Task: estimate the DSH result for tetragonal TiPbO$_{3}$ (No. 99) (ε_[100] = -2.4%, uniaxial).
Answer: calculated smallest direct gap 4.115 eV